{"formula": "MgIn2SiAs4", "sg": "I-42m", "case": "neutral V(Mg) defect, Mg-rich", "xc": "r2SCAN meta-GGA", "formation energy E_f [eV]": 3.65}
{"formula": "Ni16CuGa15", "sg": "Fm-3m", "xc": "r2SCAN meta-GGA", "incompressibility [GPa]": 178}
{"formula": "NaBeN", "sg": "Cmce", "case": "neutral V(N) defect, N-rich", "xc": "r2SCAN meta-GGA", "formation energy E_f [eV]": 4.06}
{"formula": "Zr4NbC5", "sg": "I4/mmm", "case": "H(i) defect", "xc": "r2SCAN meta-GGA", "interstitial hydrogen binding energy [eV]": -0.83, "relaxation volume Ω_rel of an interstitial hydrogen atom [Å^3]": 2.8, "H-induced change in net cell magnetic moment (one atom added) [Bohr magnetons]": 0.00}
{"formula": "La5YO8(NO3)2", "sg": "Cmmm", "xc": "r2SCAN meta-GGA", "volume [A^3/atom]": 16.1}
{"formula": "Ag4SiO4", "sg": "P42/n", "case": "(221) slab", "xc": "r2SCAN meta-GGA", "surface energy per unit area [J m⁻²]": 0.63}
{"formula": "Ba2InAlO5", "sg": "P-6m2", "xc": "HSE06 hybrid DFT", "formation energy [eV/atom]": -2.58}
{"formula": "Gd3LuMgSi3O13", "sg": "P63", "xc": "HSE06 hybrid DFT", "remark": "the magnetic order is undecided", "maximum on-site magnetic moment [Bohr magnetons]": 6.85, "magnetization [T]": 0.32, "E(lowest non-FM order) − E(FM) [meV per magnetic atom]": 0.0}